First-principles data

Crystal; Space group; System; Theory; Remark; Result
Na2PdH2; I4/mmm; r2SCAN structure; DFT-HSE06; -; "(ρ₀λ)_a, constant mean free path 74.7 ×10⁻¹⁶ Ω m²; resistivity–mean free path product for transport along c, constant-λ approximation 737 ×10⁻¹⁶ Ω m²; resistivity × mean free path (constant MFP, based on direction-averaged conductivity) 107 ×10⁻¹⁶ Ω m²"
gamma-Nb4N3; -; r2SCAN-optimized geometry; DFT-r2SCAN; -; "(ρ₀λ)_a, constant mean free path 9.45 ×10⁻¹⁶ Ω m²; resistivity–mean free path product for transport along c, constant-λ approximation 13.9 ×10⁻¹⁶ Ω m²; resistivity × mean free path (constant MFP, based on direction-averaged conductivity) 10.6 ×10⁻¹⁶ Ω m²"
RhBi2; P-1, no. 2; structure optimized with r2SCAN, axes chosen so that c > b > a; DFT-HSE06; without dispersion, so weakly bound layers or chains may lie too far apart; resistivity × mean free path (constant MFP, based on direction-averaged conductivity) 86.7 ×10⁻¹⁶ Ω m²
Au2ScAl; Fm-3m, no. 225; r2SCAN-optimized geometry; DFT-HSE06; -; ρ₀ × λ, isotropic constant electron mean free path 10.7 ×10⁻¹⁶ Ω m²
AuGa2; Fm-3m, no. 225; r2SCAN-optimized geometry; DFT-r2SCAN; -; ρ₀ × λ, isotropic constant electron mean free path 10.5 ×10⁻¹⁶ Ω m²
Mg3Pt2Al; Fd-3m, no. 227; r2SCAN-optimized geometry; DFT-r2SCAN; -; ρ₀ × λ, isotropic constant electron mean free path 17.9 ×10⁻¹⁶ Ω m²
LuB2C; Pbam, no. 55; r2SCAN cell and atomic positions, with b > a > c; DFT-r2SCAN; -; "(ρ₀λ)_a, constant mean free path 19.7 ×10⁻¹⁶ Ω m²; b-axis ρ₀λ figure of merit in the constant-mean-free-path approximation 27.8 ×10⁻¹⁶ Ω m²; resistivity–mean free path product for transport along c, constant-λ approximation 12.8 ×10⁻¹⁶ Ω m²; resistivity × mean free path (constant MFP, based on direction-averaged conductivity) 18.2 ×10⁻¹⁶ Ω m²"
Pt2CuAl; P4/mmm; r2SCAN structure; DFT-PBEsol; -; "(ρ₀λ)_a, constant mean free path 25.0 ×10⁻¹⁶ Ω m²; resistivity–mean free path product for transport along c, constant-λ approximation 16.4 ×10⁻¹⁶ Ω m²; resistivity × mean free path (constant MFP, based on direction-averaged conductivity) 21.3 ×10⁻¹⁶ Ω m²"